First-principles data

1. zinc-blende SiC, carbon–carbon defect pair (C_{Si}–C_{Si}): DFT-r2SCAN (+/2+) double donor level above the valence band -0.18 eV, (0/+) donor level above the valence band 0.00 eV
2. Zn4TeSe3 in P-43m, #215, selenium vacancy: DFT-HSE06 (0/2+) transition level above the valence band 1.14 eV, (0/2+) transition level below the conduction band 0.98 eV, (2-/0) transition level above the valence band 1.88 eV, (2-/0) transition level below the conduction band 0.25 eV
3. Sr4Ba3O7 in Immm, #71, lanthanum dopant on a strontium site, lattice site 4i, frac. coords [0, 0, 0.43]: DFT-HSE06 (0/+) donor level above the valence band 3.86 eV, (0/+) donor level below the conduction band 0.00 eV
4. MgSr2Ge2O7 in P-421m, #113, nitrogen dopant on an oxygen site, 2c site (0, 0.5, 0.82): DD-RSH-CAM (2+/3+) triple donor level above the valence band 1.04 eV, (2+/3+) triple donor level below the conduction band 6.70 eV, (-/0) acceptor level above the valence band 4.05 eV, (-/0) acceptor level below the conduction band 3.69 eV
5. A-type La2O3, strontium dopant on a lanthanum site: DFT-HSE06 (-/0) acceptor level above the valence band 0.49 eV, (-/0) acceptor level below the conduction band 4.81 eV
6. A-type Y2O3 in P-3m1, C on O's site, site 1a at 0 0 0: r2SCAN with HSE06 band edges (remark: further charges may be stable) (2+/4+) transition level above the valence band 2.42 eV, (2+/4+) transition level below the conduction band 3.33 eV, (+/2+) double donor level above the valence band 2.70 eV, (+/2+) double donor level below the conduction band 3.05 eV, (0/+) donor level above the valence band 2.71 eV, (0/+) donor level below the conduction band 3.04 eV
7. Zr2ON2 in P1, interstitial Zr: r2SCAN with HSE06 band edges (remark: further charges may be stable) (0/+) donor level above the valence band 2.52 eV, (0/+) donor level below the conduction band 0.13 eV
8. wurtzite AlN, vacancy–beryllium defect pair (V_{Al}–Be_{Al}): PBE0 (remark: Be_Al–v_Al(-4) may not be converged; Be_Al–v_Al can rearrange into a lower defect) (4-/3-) transition level above the valence band 4.15 eV
9. monoclinic Ga2O3, tin–chlorine defect pair (Sn_{Ga}–Cl_{O}): DFT-HSE06 (remark: at or just beyond a band edge in HSE06) (0/2+) transition level above the valence band 4.20 eV, (0/2+) transition level below the conduction band -0.02 eV
10. AgCaSb in Pnma, #62, interstitial hydrogen atom: DFT-HSE06 (-/0) acceptor level above the valence band 0.00 eV, (-/0) acceptor level below the conduction band 0.42 eV
11. CaAl2Si2-type Cd2BaAs2, arsenic vacancy: DD-RSH-CAM (remark: further charges may be stable) (0/+) donor level above the valence band 1.04 eV, (0/+) donor level below the conduction band 0.00 eV
12. BaZn2P2O8 in P21/c, #14, interstitial hydrogen atom: DD-RSH-CAM (-/+) transition level above the valence band 6.32 eV, (-/+) transition level below the conduction band 2.58 eV